Calculated properties

With G0W0@r²SCAN (with r²SCAN's spin-orbit coupling added), we obtain for orthorhombic CaHfO3 a theoretical least direct gap by G0W0 with spin-orbit coupling of 6.81 eV and a theoretical excess of the least direct gap over the band gap by G0W0 with spin-orbit coupling of 0.00 eV.
Calculations on orthorhombic Pd3Ag4 [Immm] with r2SCAN yield a formation energy of -0.1 eV per atom.